With harmonic transition-state theory on optB88-vdW//rev-vdW-DF2, we obtain for the reaction Al(EtCp)I* → Al(EtCp)* + I* on Al/Ir-terminated IrAl(110) (remark: the same calculation in rev-vdW-DF2 missed its lab check on barriers; an adsorbate's ring lies on the surface, and has nearly left its metal; the barrier may be far too high, as the path may not begin at the reactant's lowest pose; no saddle, as the path falls straight to the products) a log10 of the forward rate constant in s⁻¹ at 200 °C of 10.1, a log10 of the forward rate constant in s⁻¹ at 300 °C of 10.8 and a log10 of the forward rate constant in s⁻¹ at 400 °C of 11.3.
With harmonic transition-state theory on RPBE//rev-vdW-DF2, we obtain for Al(acac)(CH3)2* → Al(CH3)2* + acac* on the Al/Ru-terminated RuAl(110) surface (acac: acetylacetonate) a log10 of the forward rate constant in s⁻¹ at 200 °C of 1.4, a log10 of the forward rate constant in s⁻¹ at 300 °C of 3.5, a log10 of the forward rate constant in s⁻¹ at 400 °C of 5.0, a base-10 logarithm of the per-site reverse rate constant in s⁻¹ at 300 °C and unit coverages of 6.1 and a log10 of the reaction probability per incident gas molecule at 300 °C of -17.6.
Calculations on CHCNH2* → CHCNH* + H*, Al/Cu-terminated η2-CuAl(001), axes b < c < a with harmonic transition-state theory on rev-vdW-DF2 (remark: this method missed its lab check on barriers) yield a log10 of the forward rate constant in s⁻¹ at 200 °C of -0.2, a log10 of the forward rate constant in s⁻¹ at 300 °C of 2.1, a log10 of the forward rate constant in s⁻¹ at 400 °C of 3.7, a base-10 logarithm of the per-site reverse rate constant in s⁻¹ at 300 °C and unit coverages of 1.3 and a log10 of the reaction probability per incident gas molecule at 300 °C of 0.0.
With harmonic transition-state theory on rev-vdW-DF2, we obtain for the surface step Rh(CH2CHCH2)(CO)2(ads) → Rh(CH2CHCH2)(CO)(ads) + CO(ads) on Al/Rh-terminated RhAl(110) with a preadsorbed H coverage of 7.9 nm⁻² (slab cell with a surface area of 1.01 nm²) (remark: this method missed its lab check on clean surfaces' barriers; may be too fast, as any rise to the separated fragments isn't counted) a log10 of the forward rate constant in s⁻¹ at 200 °C of 8.3, a log10 of the forward rate constant in s⁻¹ at 300 °C of 9.2, a log10 of the forward rate constant in s⁻¹ at 400 °C of 9.7 and a common logarithm of the reaction probability per surface collision from the gas phase at 300 °C, layer blocking not included of 0.0.
With harmonic transition-state theory on optB88-vdW//rev-vdW-DF2, we obtain for the reaction Ni(iPr-amd)2* → Ni(CH3CH(CH2)NC(CH3)NCH(CH3)CH3)(iPr-amd)* + H* on Al/Ni-terminated NiAl(110) precovered with 21.9 Ni per nm² (1.64 nm² cell, iPr-amd: N,N'-diisopropylacetamidinate) (remark: the same calculation in rev-vdW-DF2 missed its lab check on clean surfaces' barriers; the barrier may be far too high, as the path may not begin at the reactant's lowest pose; the surface itself rearranges; the program warned about an electronic state; may be too fast, as any rise to the separated fragments isn't counted) a log10 of the forward rate constant in s⁻¹ at 200 °C of 1.0, a log10 of the forward rate constant in s⁻¹ at 300 °C of 3.1 and a log10 of the forward rate constant in s⁻¹ at 400 °C of 4.5.
Calculations on CH3CH(CH3)OH* → CH3CH(CH3)O* + H* on Ru(0001) with 3.1 Me-amd per nm² (1.59 nm² cell, Me-amd: N,N'-dimethylacetamidinate) with harmonic transition-state theory on RPBE//rev-vdW-DF2 (remark: may be too fast, as any rise to the separated fragments isn't counted; the reactant is unbound in this method, so this means little) yield a log10 of the forward rate constant in s⁻¹ at 200 °C of -9.3, a log10 of the forward rate constant in s⁻¹ at 300 °C of -5.7 and a log10 of the forward rate constant in s⁻¹ at 400 °C of -3.2.
Calculations on the reaction IrCp(CO)2* → Ir(cyclo[CCHCHCHCH])(CO)2* + H* on Ir(111) precovered with 1.2 (Cp) per nm² (slab cell with a surface area of 1.61 nm²) with harmonic transition-state theory on RPBE//rev-vdW-DF2 (remark: an adsorbate's ring lies on the surface, and has nearly left its metal; may be too fast, as any rise to the separated fragments isn't counted) yield a log10 of the forward rate constant in s⁻¹ at 200 °C of 6.8, a log10 of the forward rate constant in s⁻¹ at 300 °C of 7.9 and a log10 of the forward rate constant in s⁻¹ at 400 °C of 8.8.
With harmonic transition-state theory on rev-vdW-DF2, we obtain for Ta(CH3)3Cl2* dissociation to Ta(CH3)2Cl2* and CH3* on the Si-terminated TaSi2(10-12) surface at a precoverage of 17.7 Ta nm⁻² (slab cell with a surface area of 1.53 nm²) (remark: this method missed its lab check on clean surfaces' barriers; the surface itself rearranges; it may split as it lands; the layer has a lower arrangement that the search missed; the saddle is mainly another motion than the bond's breaking; may be too fast, as any rise to the separated fragments isn't counted) a log10 of the forward rate constant in s⁻¹ at 200 °C of 9.2, a log10 of the forward rate constant in s⁻¹ at 300 °C of 10.0 and a log10 of the forward rate constant in s⁻¹ at 400 °C of 10.5.
With harmonic transition-state theory on RPBE//rev-vdW-DF2, we obtain for the bond-breaking step HCOOH* → HCO* + OH* on Mo(110) with a pre-adsorbed (Cp) layer of 2.3 nm⁻² (slab cell with a surface area of 1.75 nm²) a log10 of the forward rate constant in s⁻¹ at 200 °C of 11.8, a log10 of the forward rate constant in s⁻¹ at 300 °C of 12.1, a log10 of the forward rate constant in s⁻¹ at 400 °C of 12.3 and a base-10 logarithm of the per-site reverse rate constant in s⁻¹ at 300 °C and unit coverages of 1.3.
With harmonic transition-state theory on RPBE//rev-vdW-DF2, we obtain for the reaction Sc(Me-amd)3* → Sc(Me-amd)2* + Me-amd* on Al/Sc-terminated Al3Sc(111) precovered with 3.4 C2H5 per nm² (2.03 nm² cell, Me-amd: N,N'-dimethylacetamidinate) (remark: the saddle has no imaginary mode on a rigid slab; may be too fast, as any rise to the separated fragments isn't counted; the reactant is unbound in this method, so this means little) a log10 of the forward rate constant in s⁻¹ at 200 °C of 4.8, a log10 of the forward rate constant in s⁻¹ at 300 °C of 5.9 and a log10 of the forward rate constant in s⁻¹ at 400 °C of 6.7.
With harmonic transition-state theory on r2SCAN+rVV10//rev-vdW-DF2, we obtain for the reaction Si2Cl6* → 2 SiCl3* on Co/Si-terminated CoSi(100) precovered with 13.7 Si per nm² (slab cell with a surface area of 1.17 nm²) (remark: the same calculation in rev-vdW-DF2 missed its lab check on clean surfaces' barriers; the barrier may be too low, as DFT didn't follow the whole path; DFT didn't follow the whole path; the slab's lower magnetic state isn't used; may be too fast, as any rise to the separated fragments isn't counted) a log10 of the forward rate constant in s⁻¹ at 200 °C of 4.0, a log10 of the forward rate constant in s⁻¹ at 300 °C of 5.5, a log10 of the forward rate constant in s⁻¹ at 400 °C of 6.6 and a log10 of the reaction probability per incident gas molecule at 300 °C of -6.5.
With harmonic transition-state theory on RPBE//rev-vdW-DF2, we obtain for the reaction Ni(CH3N(CH3)CH2C(CH3)O)(dmap)* → Ni(dmap)* + CH3N(CH3)CH2C(CH3)O* on Ni(111) (dmap: 1-dimethylamino-2-propoxide) (remark: no saddle was found on the path) a log10 of the forward rate constant in s⁻¹ at 200 °C of 8.8, a log10 of the forward rate constant in s⁻¹ at 300 °C of 9.8 and a log10 of the forward rate constant in s⁻¹ at 400 °C of 10.5.
Calculations on the reaction of adsorbed WCl5 with adsorbed Si(CH3)3 to form adsorbed WCl4 and SiCl(CH3)3 on W(110) with harmonic transition-state theory on RPBE//rev-vdW-DF2 (remark: only an estimate, as no saddle converged) yield a log10 of the forward rate constant in s⁻¹ at 200 °C, per site at unit coverages of -6.4, a log10 of the forward rate constant in s⁻¹ at 300 °C, per site at unit coverages of -2.4, a log10 of the forward rate constant in s⁻¹ at 400 °C, per site at unit coverages of 0.4 and a base-10 logarithm of the per-site reverse rate constant in s⁻¹ at 300 °C and unit coverages of -2.0.
With harmonic transition-state theory on rev-vdW-DF2, we obtain for the reaction N2H4* → 2 NH2* on Rh(211) precovered with 1.7 (Cp) per nm² (1.78 nm² cell) (remark: this method missed its lab check on clean surfaces' barriers; the search may have missed a lower arrangement of the layer) a log10 of the forward rate constant in s⁻¹ at 200 °C of 10.6, a log10 of the forward rate constant in s⁻¹ at 300 °C of 11.1, a log10 of the forward rate constant in s⁻¹ at 400 °C of 11.4 and a base-10 logarithm of the per-site reverse rate constant in s⁻¹ at 300 °C and unit coverages of -9.5.
With harmonic transition-state theory on rev-vdW-DF2, we obtain for WOCl4* dissociation to WCl4* + O* over O-precovered (12.1 nm⁻²), Si-terminated tetragonal WSi2(112) (slab cell with a surface area of 1.24 nm²) (remark: this method missed its lab check on clean surfaces' barriers; the surface itself rearranges; it may split as it lands; the barrier may be far too high, as the path may not begin at the reactant's lowest pose; the layer rearranges into a higher form than its reference, and a lower one may exist; may include a further rebuilding of the surface; may be too fast, as any rise to the separated fragments isn't counted) a log10 of the forward rate constant in s⁻¹ at 200 °C of -11.7, a log10 of the forward rate constant in s⁻¹ at 300 °C of -7.7 and a log10 of the forward rate constant in s⁻¹ at 400 °C of -4.9.
With harmonic transition-state theory on rev-vdW-DF2, we obtain for the reaction SiCl4* → SiCl3* + Cl* on Si-terminated tetragonal MoSi2(112) precovered with 1.8 C6H6 per nm² (1.65 nm² cell) (remark: this method missed its lab check on clean surfaces' barriers; may be too fast, as any rise to the separated fragments isn't counted) a log10 of the forward rate constant in s⁻¹ at 200 °C of 5.2, a log10 of the forward rate constant in s⁻¹ at 300 °C of 6.4, a log10 of the forward rate constant in s⁻¹ at 400 °C of 7.3 and a common logarithm of the reaction probability per surface collision from the gas phase at 300 °C, layer blocking not included of -4.8.